Computed values

Crystal; Symmetry; System; Method; Remark; Result
NiPdPt2Co4O8; C2/m; -; PBE; -; "density of states within about 0.4 eV of the Fermi level 0.368 states/eV per atom; spin polarisation near the Fermi level -1.60 %; energy of mixing from PdPtCo2O4 and NiPtCo2O4 in the P2/m structure -0.957 meV/atom"
orthorhombic NbB2; No. 65; -; PBE; -; "density of states within about 0.4 eV of the Fermi level 0.339 states/eV per atom; Drude plasma energy (mean over directions) 8.391 eV; resistivity times mean free path, ρλ (mean over directions) 6.088 10⁻¹⁶ Ω m²"
δ′-NbN; P63/mmc; neutral N interstitial, 36-atom cell; RPBE; -; density of states within about 0.4 eV of the Fermi level 0.243 states/eV per atom
hexagonal MoTaS4; No. 187; -; PBE+D3(BJ); doubtful; density of states within about 0.4 eV of the Fermi level 0.326 states/eV per atom